{"formula": "Dy2Fe3Ni", "sg": "R-3m", "xc": "r2SCAN", "shear modulus [GPa]": 46, "Young's modulus [GPa]": 119}
{"formula": "cubic Laves phase ScIr2", "xc": "r2SCAN", "density [g/cm³]": 14.32, "energy above competing phases [meV/atom]": 37, "cohesive energy [eV/atom]": 6.90, "states at Fermi level [per eV per atom]": 0.61}